zinc-blende indium(III) arsenide | r2SCANh | Debye temperature: 255 K; vs expt.: Debye temperature = 249 K (sphalerite, 0 K)